crystal & functional & remark & energy barrier for migration along [3$\bar{2}$$\bar{1}$] of the pair formed by Cl on a Cu site and a Cu vacancy [eV] & energy barrier for migration along [14$\bar{5}$] of the pair formed by Cl on a Cu site and a Cu vacancy [eV] & Cl interstitial(cy) migration barrier along [3$\bar{2}$$\bar{1}$] [eV] & Cl interstitial(cy) migration barrier along [14$\bar{5}$] [eV] \\
\hline
Cl diffusion along the Σ7 (111) twist grain boundary in fcc Cu & RPBE & the same calculation in r2SCAN missed its lab check & 1.12 & 1.12 & 0.49 & 0.49 \\